Al3V(OH)12 (space group P1)
functional: DFT-HSE06
calculated E_gap: 3.48 eV